Calculated properties

With hybrid DFT (HSE06), we obtain for Pd-site Cu in Pd2PtHf (P4/mmm) (Cu doping level: 6.25%) a density of states within about 0.4 eV of the Fermi level of 0.394 states/eV per atom.
Calculations on HgCaSrAs2 (0 1 0) (Cmc2_1) (17.0 Å thick layer) with hybrid DFT (HSE06) yield an ionization energy of 2.93 eV.
With MACE-MPA-0+D3(BJ) (machine-learned potential), we obtain for the (100) surface of ScAgTe2O8 (Cmmm) (10.1 Å film) a surface energy of 1.36 J/m².
With HISS, we obtain for Co2RhSc3Ge3 (0 1 0) (Amm2) (16.6 Å thick layer) a work function of 3.46 eV.
Calculations on SnLiAs (R-3m) with DFT (r2SCAN) (remark: doubtful: it includes the strain energy of another functional's geometry) yield a formation energy of -0.42 eV per atom.
With DFT (r2SCAN), we obtain for Cu2BaP4 (Fddd) a volume of 21.0 Å³ per atom.
With DFT-PBEsol, we obtain for neutral vanadium on the Cu site in Ga2CuV (P4/mmm) (32-atom supercell) a density of states within about 0.4 eV of the Fermi level of 0.511 states/eV per atom.
With DFT (r2SCAN), we obtain for Bi-site Co in dreyerite (VBiO4) (on 1 of 8 sublattice sites) a lattice constant a of 7.192 Å, a lattice constant c of 6.473 Å and a change in volume per atom of -2.558 %.
With DFT (r2SCAN), we obtain for S-site Br in AgTi3S6 (P-31c) (on 1 of 24 sublattice sites) a lattice constant a of 5.972 Å, a lattice constant c of 12.84 Å, a mean distance from the doped site to its 4 nearest neighbours of 2.835 Å and a change in volume per atom of 1.063 %.
Calculations on IrPTe (0 1 0) (Pmn2_1) (19.6 Å thick layer) with DFT (LDA) yield a work function of 4.78 eV.
Calculations on Os substituting for Fe in FeSi2 (P4/mmm) (1 in 8) with DFT (r2SCAN) yield a lattice constant a of 2.713 Å, a lattice constant c of 5.116 Å, a mean distance from the doped site to its 8 nearest neighbours of 2.445 Å and a change in volume per atom of 2.583 %.
With HLE16, we obtain for Zn4CdMgO6 (1 0 0) (C2/m) (6.5 Å thick layer) an electron affinity of 4.50 eV.